Simulation summary

The reaction triazole → C2H2N3* + H* (by N-H scission, opening one of the surface's Si-O bonds; triazole = 1,2,4-triazole) on methylated a-SiO2 representing SiOCH, with surface densities of 2.8 nm⁻² for Si-CH3 and 1.4 nm⁻² for OH (1.45 nm² slab cell, gas phase at 10 Pa) was studied in transition-state theory on optB88-vdW//r2SCAN+rVV10 (remark: r2SCAN+rVV10 missed its lab check on sticking probabilities; one patch of a glass that a learned potential made; the product can fall back, so it assumes a further step that takes 1 s; the slab may have a lower form; with estimated vibrations), where its log10(r_net / s⁻¹) per site at 150 °C, competing reactions neglected equals -18.8, its log10(r_net / s⁻¹) per site at 250 °C, competing reactions neglected equals -17.8, its log10(r_net / s⁻¹) per site at 350 °C, competing reactions neglected equals -17.2 and its log10(r_net / s⁻¹) per site at 450 °C, competing reactions neglected equals -16.8.